Simulation summary

| Crystal | Symmetry | Case | Theory | Remark | Result |
|---|---|---|---|---|---|
| diamond cubic elemental silicon | Fd-3m, no. 227 | $\mathrm{Ti_{i}}$ center, total spin moment of 3 μB in the +1 charge state and 2 μB in the 0 charge state | r²SCAN | this level is far from its measurements; such barriers missed their lab check, and real ones can be far lower | electron capture barrier from Marcus theory (initial charge state +1) 0.02 eV; classical hole capture barrier at charge 0 from the configuration coordinate diagram 1.97 eV |
| a-InGaZnO (In:Ga:Zn = 1:3:2) | - | In atom (neighbours O at 2.07, 2.15, 2.21, 2.23 and 2.24 Å; nearest metal Zn at 3.16 Å; 5.44 Å from the defect) at an O vacancy (charge +1; the missing O was bonded to 1 In, 1 Ga and 1 Zn; nearest metals In at 2.3 Å, Zn at 2.3 Å, Ga at 2.6 Å, Zn at 3.2 Å and Ga at 3.6 Å) | r²SCAN | not checked against measurements; a learned potential made the glass; it may ionize in a larger cell; this method's Ga and In couplings were 30 to 70% too small in two measured radicals; the isotropic part lacks core polarization; this form is never the stable one in HSE06 | ¹¹⁵In hyperfine tensor average (A$_{xx}$ + A$_{yy}$ + A$_{zz}$)/3 106 MHz; ¹¹⁵In A-tensor principal value (smallest by absolute value) 105 MHz; principal ¹¹⁵In hyperfine coupling constant of intermediate magnitude 106 MHz; principal value of A(¹¹⁵In) with the largest magnitude 107 MHz |
| gaseous Mn(iPr-amd) | - | name: (N,N'-diisopropylacetamidinato)manganese | ωB97M-V//ωB97X-D3(BJ) | not checked against measurements | vertical IE 5.95 eV; adiabatic IE 5.72 eV; EA (vertical) 0.32 eV; adiabatic electron affinity E$_{ea}$ 0.48 eV; negative-ion vertical detachment energy 0.55 eV |
| the reaction MoHF4* → MoF4* + H* on Mo(110) | - | - | rev-vdW-DF2 | this method puts whole depositions too far uphill | reaction energy E$_{rxn}$, non-interacting separate adsorbates -0.55 eV |
| a-InGaZnO$_4$ (cooling rate 270 K/ps) | - | Ga atom (bonded to 5 O; to 4 O without the defect; 2.63 Å from the defect) at interstitial H (charge +1; as a hydroxyl; nearest metals Ga at 2.6 Å, Zn at 2.7 Å, In at 2.7 Å, In at 3.0 Å and In at 3.0 Å) | LAK on r2SCAN geometries | such values missed their lab check; a learned potential made the glass; includes a lasting rearrangement of the glass | C_Q (e²qQ/h) of ⁷¹Ga 7.5 MHz |
| W(110) (clean surface) | - | O atom (in ClMoO2; bonded to Mo, and to W of the surface; one of 2 alike) of reacted MoO2Cl2 (split into ClMoO2 (on W) and Cl (on W)), adsorbate coverage of 0.88 per nm² | r2SCAN ΔSCF on r2SCAN+rVV10 geometries | not checked against measurements; other products may be lower | O 1s binding energy shift relative to O bonded to Mo in gas-phase MoO$_2$Cl$_2$ (work function of the adsorbate-free surface added) -3.51 eV; O 1s XPS shift due to initial-state effects, relative to Mo-bound O in MoO$_2$Cl$_2$ vapor, after adding the work function of the surface without adsorbate -0.58 eV; core-hole screening part of the O 1s CLS relative to O bonded to Mo in an isolated MoO$_2$Cl$_2$ molecule, with the pre-adsorption surface work function added to the binding energy -2.93 eV |
| OH-terminated a-MoO$_3$ (4.1 OH/nm²) as a model for molybdenum native oxide | - | reaction [C6H5N]H* + MoO2Cl2 → [C6H5N]MoO2Cl* + HCl at a full inhibitor layer of aniline (bound by aniline + OH* → C6H6N* + H2O; 2.7 per nm²), less one molecule per cell,, 1.46 nm² surface unit cell, gas-phase pressure of 10 Pa | transition-state theory on HSE06-D3(BJ)//r2SCAN+rVV10 | not checked against measurements; a structure isn't fully relaxed; from a constrained structure, not a true saddle; one patch of a glass that a learned potential made; with estimated vibrations | log10(net TOF / s⁻¹) at 250 °C, without competing reactions -4.9; log10(net TOF / s⁻¹) at 400 °C, without competing reactions -3.8; log10(net TOF / s⁻¹) at 550 °C, without competing reactions -3.1 |
| OH-terminated α-cristobalite SiO$_2$(101) with 4.9 single Si-OH groups per nm² | - | band of the twist of CH2 bonded to C and N (mixed with the wag of CH2 bonded to C and N; the higher in wavenumber of 2 such; 2 modes per cell) at the reacting site after the step O-H* + Hf(NEtMe)4 → O-Hf(NEtMe)3* + HNEtMe, lateral cell size 1.6 nm² | rev-vdW-DF2 | such values missed their lab check in r2SCAN+rVV10; the product may have lower forms | intensity-weighted average harmonic wavenumber 1287 1/cm |
| gas-phase dissociative ionization e⁻ + SiH2(OEt) → SiH2 + OEt⁺ (rearranged) + 2 e⁻ | - | - | r2SCAN-D4//ωB97X-D3(BJ) | not checked against measurements | minimum energy thermochemically required for the reaction at 0 K 10.26 eV |
| gaseous HfHCl2 | - | name: dichlorohydridohafnium | binary-encounter-Bethe (BEB) theory on Hartree-Fock orbitals with an ωB97M-V threshold | not checked against measurements; Hartree-Fock's electronic state may differ from DFT's | total electron-impact ionization cross section at 8 eV 0.00299 Å²; total electron-impact ionization cross section at 10 eV 0.259 Å²; total electron-impact ionization cross section at 12 eV 0.506 Å²; total electron-impact ionization cross section at 15 eV 1.84 Å²; total electron-impact ionization cross section at 20 eV 4.74 Å²; total electron-impact ionization cross section at 30 eV 8.12 Å² |
| a-InGaZnO (In:Ga:Zn = 1:3:6) | - | O atom (bonded to 1 Ga and 3 Zn; 3.24 Å from the defect) at an O vacancy (charge 0; the missing O was bonded to 1 Ga and 3 Zn; nearest metals Zn at 1.4 Å, Zn at 1.6 Å, Zn at 2.0 Å, Ga at 2.5 Å and Zn at 2.9 Å) | HSE06 on r2SCAN geometries | such values missed their lab check; a learned potential made the glass | electric quadrupole coupling constant C_Q of the O-17 nucleus -5.12 MHz |
| HfZrO$_4$ (hafnium zirconate) | Pc, no. 7 | $\mathrm{Al_{Zr}}$-$\mathrm{H_{i}}$ pair, ordered alloy, lowest-energy configuration for each charge state | r²SCAN | not checked against measurements | (−2/0) defect level above the top of the valence band 3.57 eV; pressure derivative of the (0/-2) level position above the valence-band maximum 8 meV/GPa; pressure coefficient of E$_C$ − ε(0/-2) 5 meV/GPa |
| zinc in place of an titanium atom in amorphous TiN | - | sample mean, one value per site | r²SCAN | not checked against measurements; a learned potential made the glass; some hops end in hardly any well; only 2 sites gave a value; sites were chosen for an easy hop of the host's atom | ΔE‡ for the hop into a neighboring Ti vacancy 0.20 eV; vacancy-mechanism activation energy referenced to Ti self-diffusion, ΔE$_m$ − E$_b$ with E$_b$ positive for attraction -1.30 eV |
| aqueous-phase conversion of [TeO(HO$_2$)(OH)$_4$]⁻ to [TeO$_2$(HO$_2$)(OH)$_3$]²⁻ with release of H⁺ | - | ligand, in any protonation state: peroxide | r2SCAN-D4/SMD//B3LYP-D4 with no outer waters and a literature proton hydration energy | the same calculation in ωB97M-V/SMD missed its lab check; the method's mean absolute error on like measurements is 4.0 log units | acid dissociation exponent at 25 °C 12.5 |
| Si-O hydrolysis step in acidic wet etching of low-k OSG (modeled by the Si(CH$_3$)$_3$-OSiH$_3$ cluster) with aqueous H$_3$O⁺ | - | 3 additional explicit water molecules, 1 M etchant, direct pathway without adduct formation | r2SCAN-D4/SMD//B3LYP-D4 | this method missed its lab check; the change with temperature is unreliable; probably too high, as the hydronium must stay beside the bond | log10 of the reaction rate per bond in 1/s from the Eyring equation at 80 °C with 1 M etchant -3.4; log10 of the reaction rate per bond in 1/s from the Eyring equation at 160 °C with 1 M etchant -1.8 |
| La on Ti's site in a stack of monoclinic ZrO2(010) between TiN(001) electrodes with 5.5 more O per nm² | - | in the electrode's outer plane at interface 1, at a site bonded to 5 N + 1 O, 9.2×10¹³ per cm² | LAK | one site in one model | q$_B$(La), the net Bader charge 1.97 e |